[HSE06] m-HfO2, lutetium at the hafnium position complexed with sulfur at the oxygen position, global-minimum configuration found for each charge state (remark: not checked against measurements): relaxation volume (charge +1, Fermi level at the valence band top) = 14.2 Å³, relaxation volume (charge +1, Fermi level at the conduction band bottom) = 14.2 Å³, slope of the formation energy with tensile biaxial strain in the (001) plane (charge +1, Fermi level at the valence band top) = -261 meV/%, slope of the formation energy with tensile strain under uniaxial stress along [100] (charge +1, Fermi level at the valence band top) = -149 meV/%
[HSE06] monoclinic ZrO2 [P21/c], Ti on Zr's site next to interstitial O, in its lowest form at each charge (remark: not checked against measurements): relaxation volume (charge -2, Fermi level at the valence band top) = -3.5 Å³, relaxation volume (charge -2, Fermi level at the conduction band bottom) = -2.3 Å³, slope of the formation energy with tensile biaxial strain in the (001) plane (charge -2, Fermi level at the valence band top) = 52 meV/%, slope of the formation energy with tensile strain under uniaxial stress along [100] (charge -2, Fermi level at the valence band top) = 46 meV/%
[DD-r2SCAN] 4H-SiC, titanium at the silicon position complexed with fluorine at an interstitial site, global-minimum configuration found for each charge state (remark: not checked against measurements): relaxation volume (charge -1, Fermi level at the valence band top) = 14.0 Å³, relaxation volume (charge -1, Fermi level at the conduction band bottom) = 13.6 Å³, slope of the formation energy with tensile biaxial strain in the (001) plane (charge -1, Fermi level at the valence band top) = -345 meV/%, slope of the formation energy with tensile strain under uniaxial stress along [100] (charge -1, Fermi level at the valence band top, minimum over orientations) = -142 meV/%, slope of the formation energy with tensile strain under uniaxial stress along [100] (charge -1, Fermi level at the valence band top, maximum over orientations) = -130 meV/%
[HSE06] fluorite CaF2, sodium at the calcium position complexed with hydrogen at an interstitial site, global-minimum configuration found for each charge state (remark: not checked against measurements): relaxation volume (charge 0) = 5.0 Å³, slope of the formation energy with tensile biaxial strain in the (001) plane (charge 0, minimum over orientations) = -75 meV/%, slope of the formation energy with tensile biaxial strain in the (001) plane (charge 0, maximum over orientations) = -21 meV/%, slope of the formation energy with tensile strain under uniaxial stress along [110] (charge 0, minimum over orientations) = -46 meV/%, slope of the formation energy with tensile strain under uniaxial stress along [110] (charge 0, maximum over orientations) = 7 meV/%
[HSE06] beta-Si3N4, iron at the silicon position, global-minimum configuration found for each charge state (remark: not checked against measurements): relaxation volume (charge -2, Fermi level at the valence band top) = 10.5 Å³, relaxation volume (charge -2, Fermi level at the conduction band bottom) = 6.1 Å³
[r2SCAN] wurtzite AlN, oxygen at the nitrogen position complexed with titanium at the aluminum position, global-minimum configuration found for each charge state (remark: not checked against measurements): relaxation volume (charge 0) = 5.2 Å³, slope of the formation energy with tensile biaxial strain in the (001) plane (charge 0) = -184 meV/%, slope of the formation energy with tensile strain under uniaxial stress along [100] (charge 0, minimum over orientations) = -76 meV/%, slope of the formation energy with tensile strain under uniaxial stress along [100] (charge 0, maximum over orientations) = -45 meV/%
[r2SCAN] zinc-blende GaAs [F-43m], hafnium at the gallium position complexed with a vacant gallium site, at the lowest point of the migration energy curve (remark: a rival form or path lies close; this method missed its lab check): relaxation volume (charge -2, Fermi level at the valence band top) = -3.1 Å³, relaxation volume (charge -2, Fermi level at the conduction band bottom) = -38.5 Å³
[HSE06] bixbyite In2O3 [Ia-3], molybdenum at the indium position complexed with fluorine at an interstitial site, global-minimum configuration found for each charge state (remark: not checked against measurements): relaxation volume (charge +1, Fermi level at the valence band top) = 1.2 Å³, relaxation volume (charge +1, Fermi level at the conduction band bottom) = 7.1 Å³
[r2SCAN] alpha-Al2O3 [R-3c], C on O's site next to Ga on Al's site, in its lowest form at each charge (remark: not checked against measurements): relaxation volume (charge -2, Fermi level at the valence band top) = 14.7 Å³, relaxation volume (charge -2, Fermi level at the conduction band bottom) = -1.2 Å³, slope of the formation energy with tensile biaxial strain in the (001) plane (charge -2, Fermi level at the valence band top) = -536 meV/%, slope of the formation energy with tensile strain under uniaxial stress along [100] (charge -2, Fermi level at the valence band top, minimum over orientations) = -206 meV/%, slope of the formation energy with tensile strain under uniaxial stress along [100] (charge -2, Fermi level at the valence band top, maximum over orientations) = -169 meV/%
[r2SCAN] rutile SnO2 [P42/mnm], gallium at the tin position complexed with indium at the tin position, global-minimum configuration found for each charge state (remark: not checked against measurements): relaxation volume (charge -1, Fermi level at the valence band top) = 0.3 Å³, relaxation volume (charge -1, Fermi level at the conduction band bottom) = -8.2 Å³
[r2SCAN] ZB InP, beryllium at the indium position, global-minimum configuration found for each charge state: relaxation volume (charge -1, Fermi level at the valence band top) = -25.5 Å³, relaxation volume (charge -1, Fermi level at the conduction band bottom) = -39.2 Å³, slope of the formation energy with tensile biaxial strain in the (001) plane (charge -1, Fermi level at the valence band top) = 99 meV/%, slope of the formation energy with tensile strain under uniaxial stress along [110] (charge -1, Fermi level at the valence band top) = 49 meV/%
[DD-r2SCAN] rhombohedral AlLaO3 [R-3c], chromium at the aluminum position, global-minimum configuration found for each charge state (remark: rough, as the host's stress is far from linear; not checked against measurements): relaxation volume (charge 0) = 4.6 Å³
[HSE06] alpha-quartz SiO2 [P3221], Al on Si's site next to interstitial Li, in its lowest form at each charge (remark: not checked against measurements): relaxation volume (charge 0) = 14.7 Å³, slope of the formation energy with tensile biaxial strain in the (001) plane (charge 0) = -70 meV/%, slope of the formation energy with tensile strain under uniaxial stress along [100] (charge 0, minimum over orientations) = -43 meV/%, slope of the formation energy with tensile strain under uniaxial stress along [100] (charge 0, maximum over orientations) = -15 meV/%
[r2SCAN] TaB2 [P6/mmm], chlorine at an interstitial site, energetically preferred site, Cl with 1 neighboring B (remark: the real crystal is probably full of vacancies, unlike this ideal one; rough, from a coarse k-mesh): relaxation volume = 25.1 Å³
[DD-r2SCAN] ZrSiO4 [I41/amd], lanthanum at the zirconium position complexed with yttrium at the zirconium position, global-minimum configuration found for each charge state (remark: not checked against measurements): relaxation volume (charge +1, Fermi level at the valence band top) = 27.4 Å³, relaxation volume (charge +1, Fermi level at the conduction band bottom) = 31.7 Å³
[r2SCAN] ZrAl3 [I4/mmm], carbon at an interstitial site complexed with a vacant zirconium site, tetragonal D0₂₃ phase, Pearson symbol tI16 (remark: another form has nearly the same energy): relaxation volume (200-site supercell) = -2.2 Å³, distance from the defect atom to the nearest Al atom = 1.96 Å, distance from the C defect atom to the center of the vacant site = 1.83 Å, Bader charge of the C defect atom = -3.10 e
[r2SCAN] Ni2Si [Pnma], oxygen at an interstitial site complexed with a vacant silicon site: relaxation volume (192-site supercell) = 2.2 Å³, distance from the defect atom to the nearest Si atom = 1.69 Å, distance from the O defect atom to the center of the vacant site = 1.66 Å, Bader charge of the O defect atom = -1.40 e
[DD-r2SCAN] B1 MgO, rhodium at the magnesium position, global-minimum configuration found for each charge state (remark: not checked against measurements): relaxation volume (charge 0) = 4.0 Å³
[r2SCAN] WC [P-6m2], nitrogen at an interstitial site, ground-state configuration, N kicks out C and occupies its site, 1 C neighbours, host C off lattice sites (remark: rough, from a coarse k-mesh): relaxation volume = 11.1 Å³
[DD-r2SCAN] C [Fd-3m], magnesium substitutional complexed with hydrogen at an interstitial site, global-minimum configuration found for each charge state (remark: the spin is unsure): relaxation volume (charge +1, Fermi level at the valence band top) = 13.0 Å³, relaxation volume (charge +1, Fermi level at the conduction band bottom) = 13.9 Å³, slope of the formation energy with tensile biaxial strain in the (001) plane (charge +1, Fermi level at the valence band top) = -681 meV/%, slope of the formation energy with tensile strain under uniaxial stress along [110] (charge +1, Fermi level at the valence band top, minimum over orientations) = -365 meV/%, slope of the formation energy with tensile strain under uniaxial stress along [110] (charge +1, Fermi level at the valence band top, maximum over orientations) = -309 meV/%
[DD-r2SCAN] wurtzite GaN, tin at the gallium position complexed with hydrogen at an interstitial site, global-minimum configuration found for each charge state (remark: not checked against measurements): relaxation volume (charge 0) = 9.4 Å³, slope of the formation energy with tensile biaxial strain in the (001) plane (charge 0) = -156 meV/%, slope of the formation energy with tensile strain under uniaxial stress along [100] (charge 0, minimum over orientations) = -61 meV/%, slope of the formation energy with tensile strain under uniaxial stress along [100] (charge 0, maximum over orientations) = -48 meV/%
[DD-r2SCAN] diamond-cubic Ge, technetium substitutional, global-minimum configuration found for each charge state: relaxation volume (charge 0) = 0.0 Å³, slope of the formation energy with tensile biaxial strain in the (001) plane (charge 0, minimum over orientations) = -5 meV/%, slope of the formation energy with tensile biaxial strain in the (001) plane (charge 0, maximum over orientations) = 11 meV/%, slope of the formation energy with tensile strain under uniaxial stress along [110] (charge 0, minimum over orientations) = -3 meV/%, slope of the formation energy with tensile strain under uniaxial stress along [110] (charge 0, maximum over orientations) = 5 meV/%
[r2SCAN] TiSi2 [Cmcm], one C atom captured by the Si monovacancy, minimum-energy V_Si site, local environment of C: 2 Si, 2 Ti (remark: rough, from a coarse k-mesh): relaxation volume = -8.7 Å³
[r2SCAN] beta-Ga2O3 [C2/m], beryllium at the gallium position complexed with carbon at the oxygen position, global-minimum configuration found for each charge state (remark: not checked against measurements): relaxation volume (charge +3, Fermi level at the valence band top) = 4.5 Å³, relaxation volume (charge +3, Fermi level at the conduction band bottom) = 26.2 Å³, slope of the formation energy with tensile biaxial strain in the (001) plane (charge +3, Fermi level at the valence band top) = 124 meV/%, slope of the formation energy with tensile strain under uniaxial stress along [100] (charge +3, Fermi level at the valence band top) = 129 meV/%